First-principles data

- formation of the neutral aqueous complex [MoF3(H2O)3] from [MoF2(H2O)4]⁺ and F⁻ with release of H2O: PBE0-D3(BJ)/SMD//B3LYP-D4 with no outer waters (remark: the same calculation in ωB97M-V/SMD missed its lab check; the method's mean absolute error on like measurements is 8.8 log units) log₁₀ K_bind (25 °C) 15.5
- reaction [Co(H2O)6]²⁺ + C4H4NO2⁻ ⇌ [Co(C4H4NO2)(H2O)5]⁺ + H2O in aqueous solution, ligand, in any protonation state: succinimidate: r2SCAN-D4/SMD//B3LYP-D4 with 12 explicit outer waters (remark: the same calculation in ωB97M-V/SMD missed its lab check; the method's mean absolute error on like measurements is 1.9 log units; a structure keeps a stray imaginary mode) log₁₀ K_bind (25 °C) 8.7
- formation of the neutral aqueous complex [AuCl3(H2O)] from [AuCl2(H2O)2]⁺ and Cl⁻ with release of H2O: ωB97M-V/SMD//B3LYP-D4 with no outer waters (remark: this method missed its lab check; the method's mean absolute error on like measurements is 8.1 log units) log₁₀ K_bind (25 °C) 19.0, standard molar Gibbs energy of reaction at 25 °C -108.5 kJ/mol
- reaction [SiF5(H2O)]⁻ + F⁻ ⇌ [SiF6]²⁻ + H2O in aqueous solution: ωB97M-V/SMD//B3LYP-D4 with 12 explicit outer waters plus a DLPNO-CCSD(T) correction found without them (remark: the same calculation in ωB97M-V/SMD missed its lab check; the method's mean absolute error on like measurements is 2.3 log units) log₁₀ K_bind (25 °C) 1.6
- the aqueous equilibrium [Ni(C2H7NO)(H2O)4]²⁺ + C2H7NO ⇌ [Ni(C2H7NO)2(H2O)2]²⁺ + 2 H2O, ligand, in any protonation state: ethanolamine: r2SCAN-D4/SMD//B3LYP-D4 with no outer waters (remark: the same calculation in ωB97M-V/SMD missed its lab check; the method's mean absolute error on like measurements is 8.8 log units) log₁₀ K_bind (25 °C) 6.3
- formation of the neutral aqueous complex [RuF3(H2O)3] from [RuF2(H2O)4]⁺ and F⁻ with release of H2O: ωB97M-V/SMD//B3LYP-D4 with 12 explicit outer waters (remark: this method missed its lab check; the method's mean absolute error on like measurements is 1.8 log units) log₁₀ K_bind (25 °C) -0.6, standard molar Gibbs energy of reaction at 25 °C 3.2 kJ/mol
- reaction [Fe(C3H2O4)(H2O)4]⁺ + C3H2O4²⁻ ⇌ [Fe(C3H2O4)2(H2O)2]⁻ + 2 H2O in aqueous solution, ligand, in any protonation state: malonate: PBE0-D3(BJ)/SMD//B3LYP-D4 with no outer waters (remark: the same calculation in ωB97M-V/SMD missed its lab check; the method's mean absolute error on like measurements is 8.8 log units) log₁₀ K_bind (25 °C) 19.6
- the aqueous equilibrium [Cu(H2O)6]²⁺ + NO3⁻ ⇌ [Cu(NO3)(H2O)5]⁺ + H2O, ligand, in any protonation state: nitrate: ωB97M-V/SMD//B3LYP-D4 with no outer waters (remark: this method missed its lab check; the method's mean absolute error on like measurements is 8.1 log units) log₁₀ K_bind (25 °C) 2.1, standard molar Gibbs energy of reaction at 25 °C -12.2 kJ/mol